Calculated properties

Crystal & Symmetry & System & Functional & Remark & Result \\
\hline
MnWN₂ & P6₃/mmc & Mo_W center, site fraction 1/8 & r²SCAN-L & - & electronic density of states near the Fermi level (within about 0.4 eV) 0.416 states/eV per atom; spin polarisation in the vicinity of the Fermi level -13.68 %; net spin magnetisation per cell 19.9 Bohr magnetons; maximum atom-resolved spin moment 2.436 Bohr magnetons \\
NaAgIn₂Te₄ & I4̄2m & - & hybrid DFT (HSE06) & - & computed minimum direct band gap 1.060 eV \\
Ti₄Pt₃NiGe₄ & Amm2 & As_Ge center (next to 4 Pt), site fraction 1/8 & DFT-PBEsol & - & substitution energy 0.6 eV \\
D019 WIr3 & P63/mmc & Y substituting for W, 1 in 6 & hybrid DFT (HSE06) & - & electronic density of states near the Fermi level (within about 0.4 eV) 0.356 states/eV per atom \\
Pt₄AuSn & P2₁/m & (001) face, 20.8 Å thick layer & rMS-RPBEl & - & work function φ 5.0 eV \\
Hf5Fe4Al & P4/mmm & (110) surface, 8.8 Å film & DFT (r2SCAN) & doubtful & work function φ 4.4 eV \\
CoCu₂Al₄ & Cm & (010) face, 5.5 Å thick layer & DFT (r2SCAN) & doubtful & work function φ 4.2 eV \\
NaCl-type InTe & - & Ca_In center, site fraction 1/16 & DFT-PBEsol & - & electronic density of states near the Fermi level (within about 0.4 eV) 0.427 states/eV per atom \\